Calculated properties

crystal; case; method; remark; result
silicon (100)-(2×1) with a single hydrogen on each dimer atom; "etch step (*Ge)2(*GeH)SiH + F2(g) → (*Ge)(*GeH)SiHF + *GeF (F2 breaking the Si-Ge back bond; Ge in place of three of the site's Si neighbours), 1.18 nm² cell"; RPBE//r²SCAN+rVV10; not checked against measurements; ΔE from the separated reactants to the product -5.44 eV
bond-breaking step SiH4* → SiH3* + H* on chlorine-precovered molybdenum (110), 8.9 Cl nm⁻²; 1.12 nm² cell; rev-vdW-DF2; "not checked against measurements; an adsorbed state may be short-lived; it may split as it lands; the layer rearranges into a higher form than its reference, and a lower one may exist"; surface reaction energy ΔE, each adsorbate in its own cell 0.13 eV
the reaction cyclo[C(CHCH2)CHCHCHCH]* → cyclo[C(CCH2)CHCHCHCH]* + H* on Ru/Si-terminated CsCl-type RuSi(110); -; RPBE//rev-vdW-DF2; not checked against measurements; surface reaction energy ΔE, each adsorbate in its own cell 0.70 eV
the reaction POF3* → PF3* + O* on Ir(111) precovered with 2.9 PF3 per nm²; 1.03 nm² cell; optB88-vdW//rev-vdW-DF2; not checked against measurements; surface reaction energy ΔE, each adsorbate in its own cell -0.70 eV
the reaction SiClF2* → SiF2* + Cl* on Si-terminated Mo5Si3(110); -; rev-vdW-DF2; not checked against measurements; surface reaction energy ΔE, each adsorbate in its own cell -0.63 eV
clean TiN (100) facet; "reaction SiMe(NMe2)3 → C7H20N3Si* + H* (by C-H scission, with the H going to the surface's N; SiMe(NMe2)3 = tris(dimethylamino)(methyl)silane), 1.16 nm² cell"; RPBE//r²SCAN+rVV10; not checked against measurements; reaction energy from the separated reactants to the adsorbed products 2.05 eV
O2* → 2 O* on Al/Ir-terminated IrAl(110); -; rev-vdW-DF2; not checked against measurements; surface reaction energy ΔE, each adsorbate in its own cell -4.30 eV
elementary step SiHF2* + * → SiHF* + F* on NbSi2(10-12) with Si termination; -; r²SCAN+rVV10//rev-vdW-DF2; "not checked against measurements; the surface itself rearranges"; surface reaction energy ΔE, each adsorbate in its own cell -0.10 eV
CH2CH* → C2H2* + H* on the Si-terminated C54-TiSi2(111) surface; -; RPBE//rev-vdW-DF2; not checked against measurements; surface reaction energy ΔE, each adsorbate in its own cell 0.06 eV
OH-terminated amorphous SiO2 (4.1 OH nm⁻²); "reaction C4H7O2* + H* → C3H8 + CO2* at a full inhibitor layer of butanoic acid (bound by nPrCOOH + OH* → C4H7O2* + H2O; 3.4 per nm²), 1.45 nm² cell"; HSE06-D3(BJ)//r²SCAN+rVV10; "r2SCAN+rVV10 missed its lab check on layers' densities and losses; one patch of a glass that a learned potential made; the gaseous product is hardly bound there; the slab has a lower form"; reaction energy before product desorption 2.99 eV
elementary step CCHCHCCHC* + * → CCHCHC* + CHC* on Ru(0001); -; rev-vdW-DF2; not checked against measurements; surface reaction energy ΔE, each adsorbate in its own cell -0.03 eV
Rh(PF3)(a) → Rh(a) + PF3(a) on the (111) face of rhodium; -; r²SCAN+rVV10//rev-vdW-DF2; "this method puts whole depositions too far uphill; the slab's lower magnetic state isn't used"; surface reaction energy ΔE, each adsorbate in its own cell -0.14 eV
amorphous HfO2 with 6.7 OH per nm²; "reaction O-H* + Hf(OtBu)4 → O-Hf(OtBu)3* + tBuOH (Hf(OtBu)4 = tetrakis(tert-butoxo)hafnium) at a full inhibitor layer of aniline (bound by aniline + OH* → C6H6N* + H2O; 4.2 per nm²), 1.19 nm² cell"; rev-vdW-DF2//r²SCAN+rVV10; "not checked against measurements; a surface atom is drawn up, over an unknown barrier; one patch of a glass that a learned potential made; the separated products may be too high"; net reaction energy with reactants and products at infinite separation 0.99 eV
splitting of surface-bound MoO(OH) into surface-bound Mo(OH) and one oxygen adatom on the (001) face of beta-Mo2N terminated by molybdenum and nitrogen; -; r²SCAN+rVV10//rev-vdW-DF2; this method puts whole depositions too far uphill; surface reaction energy ΔE, each adsorbate in its own cell 1.56 eV
Ti(C2H5)F3* ⟶ Ti(C2H4)F3* + H* at the Al-terminated (110) facet of γ-phase TiAl; -; optB88-vdW//rev-vdW-DF2; this method puts whole depositions too far uphill; surface reaction energy ΔE, each adsorbate in its own cell 0.19 eV
the reaction Ni(CH2CHCH)(Cp)* → Ni(Cp)* + CH2CHCH* on Ni-terminated δ-Ni2Si(100) (axes b < a < c); -; optB88-vdW//rev-vdW-DF2; this method puts whole depositions too far uphill; surface reaction energy ΔE, each adsorbate in its own cell -0.05 eV